First-principles data

compound  symmetry  case  theory  calculated min. direct gap [eV]
PtH$_4$  I4$_1$md, tetragonal  +2% biaxial strain in the (001) plane, other dimensions held  HSE06@PBE  3.678
As$_4$P$_3$Br$_3$  -  two-dimensional crystal  PBE  0.938